Calculated properties

According to r2SCAN, the CsCl-type NiAl(110) / 4 atomic planes of W2N (fcc metal with ordered N in half of its octahedral holes)(001) / CsCl-type NiAl(110) junction (bottom/middle/top, surface cell ratio 3:2:3, ε_max = 3.7%, in-plane rotation of close-packed rows between adjacent crystals 11° (lower interface), 11° (upper interface)) (remark: an idealized interface) has a net Bader charge per unit area of the lower NiAl of 1.4 e/nm², a net sheet charge density of the W₂N (Bader partitioning) of -2.8 e/nm² and a net Bader charge per unit area on the top NiAl of 1.4 e/nm².